r²SCAN+rVV10 gives acetylacetone (enol) adsorbed on a free monolayer of h-BN (molecular adsorption, coverage 0.74 nm⁻²) a shortest nonbonded distance from adsorbate O to surface B of 3.04 Å.